{"formula": "bare silicon (001) surface with a 2×1 reconstruction", "case": "band of the Si-Si stretch of SiH2 bonded to Si (one mode per cell) at the reacting site after the step Si2H6(g) → Si2H5* + H* (at the two atoms of one dimer (bare Si and bare Si)), 2.4 nm² per periodic cell", "xc": "PBEsol", "remark": "not checked against measurements; the product may have lower forms", "infrared intensity (per cell, field normal to the surface) [km/mol]": 0.8}
{"formula": "α-quartz SiO2", "sg": "P3221", "case": "interstitial Ag, charge +2, spin 1/2, about C2 symmetry, nucleus: Si with 4 O at 1.59 to 1.66 Å, 3.36 Å from the atom with the most spin, mean of 2 alike", "xc": "r2SCAN on HSE06 geometries", "remark": "the isotropic part lacks core polarization", "isotropic ²⁹Si hyperfine coupling a [MHz]": 2.95, "axial ²⁹Si hyperfine coupling b (A∥ = a + 2b) [MHz]": -0.25}
{"formula": "initially bare Ge(100), with buckled dimers (p(2×2)), after adsorbing 9.4 F per nm²", "case": "1.28 nm² cell", "xc": "RPBE//r2SCAN+rVV10", "remark": "a rebuilt layer, which a real surface needn't reach; r2SCAN+rVV10 missed its lab check on level shifts", "shift of the vacuum level from the unmodified surface (against the potential deep in the slab) [eV]": 2.30}
{"formula": "gaseous CoCl(NH2)", "case": "name: amidochlorocobalt", "xc": "ωB97M-V//ωB97X-D3(BJ)", "change in the anion's energy on relaxing from the neutral's geometry [eV]": -0.06}
{"formula": "cubic Y2O3", "sg": "Ia-3", "case": "interstitial H, charge 0, spin 1/2, about C3 symmetry, nucleus: Y with 6 O at 2.26 to 2.33 Å and 1 H at 2.44 Å, 2.44 Å from the atom with the most spin, mean of 4 alike", "xc": "HSE06", "remark": "this charge is never the stable one", "net spin on the atom (in its Voronoi cell) [electrons]": -0.002, "net s spin on the atom (in its PAW sphere) [electrons]": -0.002, "net p spin on the atom (in its PAW sphere) [electrons]": -0.003, "net d spin on the atom (in its PAW sphere) [electrons]": -0.002, "net f spin on the atom (in its PAW sphere) [electrons]": 0.003}
{"formula": "amorphous oxide of In and Ga in the atomic ratio 3:1", "case": "13 O atoms (those within 4 Å of the defect) at an O vacancy holding one H (charge -1; as H on metal; the missing O was bonded to 3 In and 1 Ga; nearest metals In at 2.1 Å, Ga at 2.2 Å, In at 2.5 Å, In at 2.7 Å and In at 3.7 Å)", "xc": "r²SCAN", "remark": "not checked against measurements; a learned potential made the glass; it may ionize in a larger cell; metals trap two of the electrons, and in HSE06 such forms are almost never as stable as charge +1; without the cell's charged background, about 0.2 eV higher per unit of positive charge", "mean initial-state O 1s binding-energy shift (relative to the same atoms without the defect) [eV]": -0.23}
{"formula": "unsupported monoclinic θ-Al₂O₃(001) film (C2/m, 6 cation layers)", "case": "indexed with a = 11.8 Å, b = 2.9 Å, c = 5.6 Å, (2×1) slab, each surface with 2 adsorbed HCl per 34 Å²", "xc": "r2SCAN+rVV10", "remark": "not checked against measurements", "surface energy (mean of both faces, relative to the crystal and free HCl at 0 K) [J/m²]": 0.06, "energy relative to the bulk α (corundum, R-3c) phase and free HCl at 0 K [meV per cation]": 87.0, "energy of the crystal that it was cut from relative to the bulk α (corundum, R-3c) phase [meV per cation]": 76.9, "energy change from the bare film (per HCl taken up, negative if favorable) [eV]": -2.848}
{"formula": "short-circuited Ru(0001)/Hf₀.₅Zr₀.₅O₂(111)/Ru(0001) capacitor with a polar Pca2_1 film", "case": "6 cation planes thick, ordered alloy, hcp Ru strained to fit the film, abrupt single-domain model, polarization counted from cubic fluorite, with 1/2 O added and 1/2 H added for each outermost cation at its top interface, polarized toward the top interface, at the interface that the polarization points toward", "xc": "r2SCAN+rVV10", "remark": "not checked against measurements; the film became distorted at an interface; the film reconstructed here", "areal density of O-H bonds [per nm²]": 2.2, "shortest length of O-H bonds [Å]": 0.98, "mean length of O-H bonds [Å]": 0.98}
{"formula": "oxygen vacancy (V_O) close to the interface between amorphous SiO₂ and amorphous InGaZnO₄ (model 2)", "case": "z = 2.1 Å into a-InGaZnO₄ (z = 0 at interface 2), bonding neighbors: 1 Ga, 2 In, 1 Zn", "xc": "TASK", "remark": "one site in one model; one charge is only metastable; not converged with the cell's size; a charge may be bound only by the small cell; a lower structure may be missing; the same calculation in HSE06 missed its lab check", "transition level above valence band of amorphous InGaZnO4 (+2/+1) [eV]": 3.75}
{"formula": "gas-phase dissociative ionization e⁻ + TiCl3(NHMe) → TiCl3⁺ + NHMe + 2 e⁻", "xc": "r2SCAN-D4//ωB97X-D3(BJ)", "remark": "not checked against measurements", "thermochemical threshold energy at 0 K [eV]": 12.01}
{"formula": "gaseous hexacarbonylmolybdenum (Mo(CO)6)", "case": "C atom (bonded to O and Mo; one of 6 alike), isolated molecule", "xc": "r2SCAN on r2SCAN+rVV10 geometries", "Bader charge of C (ground state) [e]": 0.91, "Bader charge of C (with the core hole, counting its charge) [e]": 0.41}
{"formula": "a-HfO₂ between two TaN(001) contacts", "case": "Ta atom (bonded to 6 N at 2.16 to 2.37 Å; 4.4 Å into the electrode from the electrode's outer plane) in a stack", "xc": "LAK ΔSCF on r2SCAN geometries", "remark": "atoms' shifts narrowly missed their lab check; one small model of the interface", "difference of the Ta 4f binding energy from that of gaseous TaF5 (the solid's counted from the Fermi level, and the gas's from the vacuum level) [eV]": -11.70, "core-level Ta 4f binding-energy shift (relative to the mean line inside the electrode) [eV]": -0.04}
{"formula": "HF-induced Si–O bond scission in Si(CH₃)₃–OSiH₃ (low-k OSG cluster model) in water", "case": "microsolvated by 3 extra waters, 1 mol/L etchant, associative route", "xc": "DLPNO-CCSD(T)/CBS//B3LYP-D4 plus ωB97M-V/SMD solvation", "remark": "this method missed its lab check", "Gibbs energy of the reactant complex relative to the separated reactants (25 °C) [kJ/mol]": 32.7, "Gibbs energy of the intermediate relative to the separated reactants (adduct, 25 °C) [kJ/mol]": 120.3, "Gibbs energy of the product complex relative to the separated reactants (25 °C) [kJ/mol]": 19.6}
{"formula": "a polycrystalline fcc Rh interconnect line with a 1 nm nonconducting liner", "case": "trench twice as deep as wide, 295 K, diffuse walls, no grain boundaries", "xc": "LAK + a Boltzmann-Landauer line model", "remark": "not checked against measurements; some of the line model's inputs missed their lab checks; the functionals differ widely on the bulk resistivity", "resistance per length (12 nm wide trench) [Ω/μm]": 353}
{"formula": "vacant O site near the boundary between non-crystalline HfO₂ and non-crystalline In₃GaZn₂O₈", "case": "2.9 Å into the amorphous In3GaZn2O8 from interface 1, total charge 0, reaction: the O vacancy + H2 → 2 H on its cations", "xc": "HISS", "remark": "one path at one site in one model; the reactants have a lower arrangement; not checked against measurements", "forward barrier [eV]": 1.17, "reaction energy (final less initial state) [eV]": -0.26}
{"formula": "amorphous Si4O5N2", "case": "one NH3 molecule, at one cell's bottleneck, in a ring of 7 Si, 2 N and 5 O atoms, centred 1.79 Å from the nearest atom of the undisturbed glass, closest contact N to Si 1.80 Å", "xc": "transition-state theory on r2SCAN+rVV10", "remark": "not checked against measurements; a learned potential made the glass; bonds of the glass change; may hold only below about 10^-3 Pa; uncertain by an order of magnitude or more; a real film may be far more permeable", "log10 of the permeability in mol/(m s Pa) (that cell's, dilute gas, 25 °C)": -35.9}
{"formula": "CW", "sg": "P6̄m2", "case": "Cu diffusing by the vacancy mechanism, C-site substitutional–vacancy pair, vacancy also on the C site", "xc": "optB86b-vdW on r2SCAN geometries", "remark": "not checked against measurements; activation energies built on it missed their lab check", "migration barrier (within the (001) plane) [eV]": 2.56, "upper bound on the migration barrier (in all three dimensions) [eV]": 5.29, "top of the highest hop in which the guest moves (above the lowest guest-vacancy pair) [eV]": 0.67}
{"formula": "AlBrI* → AlI* + Br* on the Al-terminated Al₃Ta(110) surface", "xc": "harmonic transition-state theory on rev-vdW-DF2", "remark": "this method missed its lab check on barriers; the surface itself rearranges", "log10 of the backward rate constant in s⁻¹ (300 °C, per site at unit coverages)": 12.4}
{"formula": "Al_Ta substitutional defect in amorphous Ta₇₅Si₂₅", "case": "arithmetic mean over sites", "xc": "r²SCAN", "remark": "a learned potential made the glass", "Bader charge of Al [e]": 0.96, "Bader volume of Al [Å³]": 10.0, "magnetic moment of Al [μB]": 0.0, "distance from Al to its nearest atom [Å]": 2.49}
{"formula": "gas-phase dissociative ionization e⁻ + ZrCl3(OMe) → ZrCl3 + OCH3⁺ (rearranged) + 2 e⁻", "xc": "PBE0-D3(BJ)//ωB97X-D3(BJ)", "remark": "not checked against measurements", "thermochemical threshold energy at 0 K [eV]": 12.19}
{"formula": "polar orthorhombic (Pca21) ZrO2 with Ti on 6.25% of the cation sites", "case": "clamped to the polar phase's (001) plane at 0% biaxial strain, in its own lowest orientation, one quasi-random Zr30Ti2O64 cell", "xc": "r2SCAN+rVV10", "remark": "not checked against measurements", "shortest edge of the pseudocubic cell [Å]": 5.040, "middle edge of the pseudocubic cell [Å]": 5.069, "longest edge of the pseudocubic cell [Å]": 5.264}
{"formula": "gas-phase reaction MoO2Br2 + SiH3OH → MoO2(OSiH3)Br + HBr", "case": "second reactant: a molecular model of a lone silanol, in its smallest model; surface modeled: silica", "xc": "ωB97X-D3(BJ)", "reaction entropy at 298 K and 1 bar [J/(mol K)]": -6.6, "zero-point contribution to the reaction enthalpy [kJ/mol]": -9.3}
{"formula": "bare W(110) vs. a-SiO₂ (4.1 OH/nm²)", "case": "initial uptake of tricarbonyl(trimethylenemethane)ruthenium after the inhibitor 3-hexyne (100 Pa; a layer with a one-molecule gap in each cell wherever it stays), P_prec = 10 Pa", "xc": "transition-state theory on optB88-vdW//r2SCAN+rVV10 (no better than guessing on published processes)", "remark": "r2SCAN+rVV10 missed its lab check on sticking probabilities; first steps on ideal surfaces, not a film's selectivity; one patch of a glass that a learned potential made; the limits are for a further step that takes 1 s or no time; the reference surface relaxed to a lower form; the slab has a lower form; this approach missed its lab check on selectivity; uptake on W(110) is rough", "lower limit of log10 of the uptake rate on W(110) over that on SiO2 (250 °C)": -0.8, "lower limit of log10 of the uptake rate on W(110) over that on SiO2 (350 °C)": -0.9, "upper limit of log10 of the uptake rate on W(110) over that on SiO2 (250 °C)": 1.4, "upper limit of log10 of the uptake rate on W(110) over that on SiO2 (350 °C)": 3.0}
{"formula": "the gas-phase dissociative electron attachment e⁻ + MoBr(CO) → Mo(CO) + Br⁻", "xc": "CCSD(T)//ωB97X-D3(BJ)", "remark": "not checked against measurements", "thermochemical threshold energy at 0 K [eV]": 0.97}
{"formula": "short-circuited ZrB₂/wz-AlN/ZrB₂ heterostructure (Zr-terminated electrodes, all layers (0001)-oriented)", "case": "monodomain ferroelectric 8 cation layers thick, AlB₂-type ZrB₂ constrained to its in-plane lattice, abrupt interfaces", "xc": "self-consistent HSE06 on r2SCAN+rVV10 geometries", "remark": "not checked against measurements; a hybrid is unreliable in the metal", "out-of-plane electric field in the film (negative if it opposes the polarization) [MV/cm]": 13.0}
{"formula": "rutile TiO2 with 1 Te for Ti in 8 formula units", "case": "stress-free, space group Cm, the ideal rutile cell's axes a ≤ b, single domain at 0 K and fixed strain", "xc": "r2SCAN+rVV10 with PBEsol's Born charges and ε∞", "remark": "this method missed its lab check; functionals disagree on whether it's polar; the cell is polar, so this may be a frozen ferroelectric's response; undoped rutile TiO2 comes out much too soft", "permittivity between fields of ±1 MV/cm (along c)": 403, "polarization induced by 1 MV/cm (along c, in the stiffer sense) [μC/cm²]": 32.36, "energy density stored at 1 MV/cm (along c, in the stiffer sense) [J/cm³]": 12.35, "polarization induced by 1 MV/cm (along c, in the softer sense) [μC/cm²]": 38.81, "energy density stored at 1 MV/cm (along c, in the softer sense) [J/cm³]": 12.43}
{"formula": "alpha-AlF₃ (011̄2), 5-fold coordinated site", "case": "reaction Al* + 3 F* + 3 H2(g) → Al vacancy + AlH3(g) + 3 HF(g) at a top Al atom (originally bonded to 5 F), 1.92 nm² slab cell", "xc": "ωB97M-V//r2SCAN+rVV10", "remark": "r2SCAN+rVV10 missed its lab check on which materials etch", "overall reaction energy per atom removed [eV]": 10.51}
{"formula": "gas-phase reaction Ag(NEtMe) → AgH + MeN=CHMe", "xc": "ωB97M-V//PBE0-D3(BJ)", "remark": "not checked against measurements", "activation enthalpy at 298 K (one step) [kJ/mol]": 136.5, "Gibbs energy of activation at 298 K and 1 bar (one step) [kJ/mol]": 136, "Gibbs energy of activation at 500 K and 1 bar (one step) [kJ/mol]": 136, "Gibbs energy of activation at 700 K and 1 bar (one step) [kJ/mol]": 136}
{"formula": "Ir", "sg": "Fm3̄m", "case": "(001)[110] shear loading, all other σ_ij = 0", "xc": "r²SCAN", "remark": "past the first instability in r2SCAN", "strain energy (at 10.5% shear strain) [meV/atom]": 127.3, "strain energy (at 14% shear strain) [meV/atom]": 216.0, "strain energy (at 17.5% shear strain) [meV/atom]": 315.8, "strain energy (at 21% shear strain) [meV/atom]": 417.4}
{"formula": "the gas-phase dissociative electron attachment e⁻ + TaOF → TaF + O⁻", "xc": "r2SCAN-D4//ωB97X-D3(BJ)", "remark": "not checked against measurements", "thermochemical threshold energy at 0 K [eV]": 6.80}
{"formula": "Al(CH3CH(CH2)CH3)3I adsorbed on Al-terminated γ-TiAl(110)", "xc": "rev-vdW-DF2", "shortest bond from adsorbate I to surface Al [Å]": 2.76, "longest Al-C bond length within the adsorbate [Å]": 2.04, "longest C-C bond length within the adsorbate [Å]": 1.54, "Al-I bond length within the adsorbate [Å]": 2.86}
{"formula": "N on O's site in amorphous InGaZnO4 of low density (5.24 g/cm³)", "case": "at an O site originally bonded to Ga at 1.80 Å, Ga at 1.87 Å, Zn at 1.95 Å", "xc": "HSE06 (relaxed in HSE06)", "remark": "a learned potential made the glass; not checked against measurements, and a related check on crystals missed; one site in one model", "reaction energy of filling the O vacancy (negative if favourable) (from ½N2, charge 0 when empty and -1 when filled, Fermi level at the conduction band minimum) [eV]": 0.56, "reaction energy of filling the O vacancy (negative if favourable) (from ½N2, charge +2 when empty and -1 when filled, Fermi level at the conduction band minimum) [eV]": 0.61}